Relaxed structures from a DFT study of B on C's site next to Ga on Si's site in SiC (P63mc)

They can include metastable forms and reference structures, such as a clean host or a free molecule. Learned potentials proposed many of the starting structures, and made any amorphous part.

A periodic cell (BC199GaSi199, charge -2), relaxed in r2SCAN:
400
Lattice="15.3893 0 0 -7.6947 13.3275 0 0 0 20.1545" pbc="T T T"
Si 3.067 0.007 0.01
Si 6.154 0.003 0.003
Si 9.235 0.003 0.003
Si 12.321 0.007 0.01
Si 1.551 2.667 0.012
Si 4.616 2.668 0.001
Si 7.694 2.667 0
Si 10.773 2.668 0.001
Si 13.837 2.667 0.012
Si 0 5.322 0.006
Si 3.081 5.33 0.002
Si 6.156 5.332 -0.001
Si 9.233 5.332 -0.001
Si 12.307 5.33 0.002
Si -1.54 7.994 0.003
Si 1.54 7.994 0.003
Si 4.618 7.996 0.002
Si 7.694 7.999 0
Si 10.77 7.996 0.002
Si -3.083 10.665 0.004
Si 0 10.663 0.002
Si 3.082 10.665 0.004
Si 6.163 10.665 0.006
Si 9.225 10.665 0.006
C 3.111 0 1.893
C 6.165 -0.001 1.89
C 9.223 -0.001 1.89
C 12.278 0 1.893
C 1.643 2.738 1.853
C 4.638 2.667 1.889
C 7.694 2.666 1.889
C 10.751 2.667 1.889
C 13.746 2.738 1.853
C 0 5.332 1.891
C 6.158 5.333 1.888
C 9.231 5.333 1.888
C -3.091 5.354 1.889
C 3.09 5.354 1.889
C -4.612 7.989 1.89
C -1.538 7.997 1.891
C 1.538 7.997 1.891
C 4.611 7.989 1.89
C 7.694 7.993 1.889
C -6.13 10.62 1.891
C 6.13 10.62 1.891
C -3.073 10.659 1.892
C 0 10.661 1.89
C 3.073 10.659 1.892
B 7.694 13.252 1.87
Ga 0 1.79 2.526
Si 3.077 1.787 2.508
Si 6.159 1.778 2.516
Si 9.23 1.778 2.516
Si 12.312 1.787 2.508
Si -1.557 4.439 2.509
Si 1.556 4.439 2.509
Si 4.616 4.443 2.514
Si 7.694 4.443 2.516
Si 10.772 4.443 2.514
Si -3.082 7.109 2.518
Si 0 7.1 2.517
Si 3.081 7.109 2.518
Si 6.155 7.109 2.516
Si 9.234 7.109 2.516
Si -4.615 9.761 2.517
Si -1.539 9.773 2.518
Si 1.538 9.773 2.518
Si 4.614 9.761 2.517
Si 7.694 9.781 2.515
Si -6.144 12.421 2.521
Si -3.074 12.445 2.517
Si 0 12.44 2.518
Si 3.073 12.445 2.517
Si 6.143 12.421 2.521
C 3.076 1.778 4.418
C 6.156 1.777 4.416
C 9.232 1.777 4.416
C 12.313 1.777 4.418
C -1.543 4.444 4.416
C 1.542 4.444 4.416
C 4.617 4.443 4.415
C 7.694 4.443 4.415
C 10.771 4.443 4.415
C -3.078 7.108 4.417
C 0 7.107 4.416
C 3.078 7.108 4.417
C 6.155 7.108 4.415
C 9.233 7.108 4.415
C -4.614 9.768 4.418
C -1.538 9.772 4.417
C 1.537 9.772 4.417
C 4.613 9.768 4.418
C 7.694 9.776 4.418
C -6.138 12.428 4.442
C -3.073 12.438 4.418
C 0 12.438 4.417
C 3.072 12.438 4.418
C 6.138 12.428 4.441
C 0 1.793 4.549
Si 0 0.009 5.028
Si 3.074 -0.001 5.037
Si 6.154 0 5.036
Si 9.234 0 5.036
Si 12.315 -0.001 5.037
Si 4.609 2.662 5.033
Si 7.694 2.664 5.035
Si 10.78 2.662 5.033
Si -3.074 5.327 5.035
Si 0 5.322 5.029
Si 3.073 5.327 5.035
Si 6.154 5.331 5.034
Si 9.235 5.331 5.034
Si -4.616 7.997 5.036
Si -1.539 7.994 5.035
Si 1.538 7.994 5.035
Si 4.615 7.997 5.036
Si 7.694 8.002 5.034
Si -6.153 10.667 5.04
Si -3.079 10.663 5.034
Si 0 10.661 5.035
Si 3.079 10.663 5.034
Si 6.152 10.667 5.04
Si -1.527 2.662 5.052
Si 1.527 2.662 5.052
C 3.082 0.002 6.935
C 6.156 0.001 6.93
C 9.233 0.001 6.93
C 12.307 0.002 6.935
C 4.619 2.667 6.93
C 7.694 2.666 6.929
C 10.77 2.667 6.93
C 0 5.33 6.928
C 3.08 5.331 6.931
C 6.156 5.331 6.928
C 9.233 5.331 6.928
C 12.309 5.331 6.931
C -1.539 7.996 6.929
C 1.539 7.996 6.929
C 4.617 7.995 6.93
C 7.694 7.995 6.929
C 10.772 7.995 6.93
C -3.078 10.662 6.929
C 0 10.662 6.929
C 3.077 10.662 6.929
C 6.155 10.656 6.937
C 9.234 10.656 6.937
C 7.694 13.316 6.943
C 1.552 2.673 6.953
C 13.837 2.673 6.953
Si 1.536 0.888 7.558
Si 4.615 0.89 7.558
Si 7.694 0.889 7.556
Si 10.774 0.89 7.558
Si 13.853 0.888 7.558
Si 0 3.55 7.56
Si 3.08 3.554 7.566
Si 6.155 3.553 7.555
Si 9.234 3.553 7.555
Si 12.308 3.554 7.566
Si -1.539 6.216 7.555
Si 1.538 6.216 7.555
Si 4.616 6.219 7.556
Si 7.694 6.22 7.555
Si 10.773 6.219 7.556
Si -3.079 8.885 7.555
Si 0 8.884 7.555
Si 3.078 8.885 7.555
Si 6.156 8.885 7.558
Si 9.233 8.885 7.558
Si 7.694 11.55 7.562
Si -4.619 11.552 7.556
Si -1.54 11.551 7.555
Si 1.539 11.551 7.555
Si 4.619 11.552 7.556
C 1.54 0.888 9.46
C 4.618 0.89 9.457
C 7.694 0.889 9.454
C 10.771 0.89 9.457
C 13.849 0.888 9.46
C 0 3.555 9.46
C 3.083 3.557 9.463
C 6.157 3.555 9.455
C 9.232 3.555 9.455
C 12.306 3.557 9.463
C -1.54 6.219 9.455
C 1.539 6.219 9.455
C 4.617 6.22 9.455
C 7.694 6.219 9.454
C 10.771 6.22 9.455
C -3.078 8.885 9.454
C 0 8.885 9.454
C 3.078 8.885 9.454
C 6.155 8.883 9.457
C 9.233 8.883 9.457
C 7.694 11.546 9.461
C -4.617 11.55 9.456
C -1.539 11.551 9.454
C 1.538 11.551 9.454
C 4.616 11.55 9.456
Si 0 -0.001 10.076
Si 3.077 0.001 10.076
Si 6.155 0.001 10.076
Si 9.233 0.001 10.076
Si 12.311 0.001 10.076
Si -1.54 2.666 10.077
Si 1.54 2.666 10.077
Si 4.618 2.666 10.079
Si 7.694 2.666 10.076
Si 10.771 2.666 10.079
Si -3.079 5.332 10.078
Si 0 5.33 10.076
Si 3.079 5.332 10.078
Si 6.156 5.331 10.076
Si 9.233 5.331 10.076
Si -4.618 7.996 10.076
Si -1.539 7.996 10.075
Si 1.539 7.996 10.075
Si 4.617 7.996 10.076
Si 7.694 7.996 10.077
Si -6.156 10.661 10.077
Si -3.079 10.662 10.075
Si 0 10.662 10.075
Si 3.078 10.662 10.075
Si 6.156 10.661 10.077
C 0 0 11.966
C 3.079 0 11.966
C 6.156 0 11.966
C 9.232 0 11.966
C 12.31 0 11.966
C -1.54 2.666 11.967
C 1.539 2.666 11.967
C 4.618 2.666 11.968
C 7.694 2.666 11.966
C 10.771 2.666 11.968
C -3.078 5.333 11.967
C 0 5.333 11.966
C 3.078 5.333 11.967
C 6.156 5.331 11.966
C 9.233 5.331 11.966
C -4.617 7.996 11.966
C -1.539 7.997 11.966
C 1.538 7.997 11.966
C 4.616 7.996 11.966
C 7.694 7.996 11.966
C -6.155 10.661 11.967
C -3.077 10.662 11.965
C 0 10.662 11.966
C 3.076 10.662 11.965
C 6.154 10.661 11.967
Si 0 1.777 12.597
Si 3.078 1.777 12.597
Si 6.156 1.777 12.597
Si 9.233 1.777 12.597
Si 12.311 1.777 12.597
Si -1.539 4.443 12.597
Si 1.538 4.443 12.597
Si 4.616 4.443 12.597
Si 7.694 4.443 12.597
Si 10.772 4.443 12.597
Si -3.078 7.109 12.597
Si 0 7.108 12.598
Si 3.077 7.109 12.597
Si 6.155 7.108 12.597
Si 9.234 7.108 12.597
Si -4.616 9.773 12.596
Si -1.539 9.774 12.597
Si 1.539 9.774 12.597
Si 4.615 9.773 12.596
Si 7.694 9.774 12.597
Si -6.156 12.439 12.597
Si -3.078 12.439 12.597
Si 0 12.439 12.597
Si 3.077 12.439 12.597
Si 6.155 12.439 12.597
C 0 1.778 14.488
C 3.078 1.777 14.49
C 6.156 1.776 14.491
C 9.232 1.776 14.491
C 12.311 1.777 14.49
C -1.539 4.445 14.489
C 1.539 4.445 14.489
C 4.617 4.443 14.491
C 7.694 4.443 14.491
C 10.772 4.443 14.491
C -3.078 7.11 14.491
C 0 7.109 14.492
C 3.077 7.11 14.491
C 6.155 7.109 14.491
C 9.234 7.109 14.491
C -4.614 9.773 14.488
C -1.539 9.774 14.492
C 1.538 9.774 14.492
C 4.614 9.773 14.488
C 7.694 9.774 14.489
C -6.155 12.439 14.488
C -3.076 12.438 14.49
C 0 12.439 14.492
C 3.076 12.438 14.49
C 6.155 12.439 14.488
Si 0 0.001 15.118
Si 3.078 -0.001 15.116
Si 6.155 0 15.118
Si 9.233 0 15.118
Si 12.31 -0.001 15.116
Si -1.538 2.667 15.116
Si 1.538 2.667 15.116
Si 4.617 2.665 15.116
Si 7.694 2.665 15.117
Si 10.772 2.665 15.116
Si -3.077 5.333 15.116
Si 0 5.331 15.118
Si 3.077 5.333 15.116
Si 6.155 5.332 15.117
Si 9.234 5.332 15.117
Si -4.616 7.998 15.117
Si -1.539 7.997 15.118
Si 1.538 7.997 15.118
Si 4.616 7.998 15.117
Si 7.694 7.998 15.117
Si -6.153 10.662 15.113
Si -3.078 10.662 15.118
Si 0 10.662 15.118
Si 3.077 10.662 15.118
Si 6.153 10.662 15.113
C 0 0 16.997
C 3.081 -0.001 16.996
C 6.156 0 17.004
C 9.233 0 17.004
C 12.308 -0.001 16.996
C -1.54 2.671 16.995
C 1.54 2.671 16.995
C 4.619 2.665 16.999
C 7.694 2.666 17.002
C 10.77 2.665 16.998
C -3.079 5.335 16.999
C 0 5.332 17.004
C 3.078 5.335 16.999
C 6.156 5.332 17.002
C 9.233 5.332 17.002
C -4.616 7.997 17.002
C -1.539 7.997 17.005
C 1.539 7.997 17.005
C 4.616 7.997 17.002
C 7.694 7.997 17.002
C -6.151 10.66 16.992
C -3.078 10.662 17.004
C 0 10.662 17.005
C 3.077 10.662 17.004
C 6.15 10.66 16.992
Si 1.543 0.893 17.635
Si 4.615 0.889 17.639
Si 7.694 0.889 17.638
Si 10.774 0.889 17.639
Si 13.846 0.893 17.635
Si 0 3.551 17.643
Si 3.08 3.556 17.633
Si 6.155 3.554 17.636
Si 9.234 3.554 17.636
Si 12.309 3.556 17.633
Si -1.539 6.218 17.639
Si 1.538 6.218 17.639
Si 4.616 6.221 17.636
Si 7.694 6.221 17.636
Si 10.773 6.221 17.636
Si -3.079 8.886 17.639
Si 0 8.885 17.639
Si 3.078 8.886 17.639
Si 6.155 8.888 17.637
Si 9.234 8.888 17.637
Si 7.694 11.542 17.627
Si -4.62 11.553 17.639
Si -1.54 11.551 17.639
Si 1.54 11.551 17.639
Si 4.619 11.553 17.639
C 1.553 0.899 19.503
C 4.619 0.889 19.529
C 7.694 0.889 19.53
C 10.769 0.889 19.529
C 13.836 0.899 19.503
C 0 3.553 19.531
C 3.09 3.563 19.512
C 6.158 3.556 19.528
C 9.23 3.556 19.528
C 12.299 3.563 19.512
C -1.54 6.22 19.531
C 1.539 6.22 19.531
C 4.619 6.222 19.527
C 7.694 6.22 19.528
C 10.77 6.222 19.527
C -3.078 8.885 19.531
C 0 8.885 19.532
C 3.077 8.885 19.531
C 6.153 8.882 19.527
C 9.235 8.882 19.527
C 7.694 11.525 19.49
C -4.618 11.551 19.531
C -1.539 11.551 19.532
C 1.539 11.551 19.532
C 4.618 11.551 19.531
Si 7.694 13.32 20.146
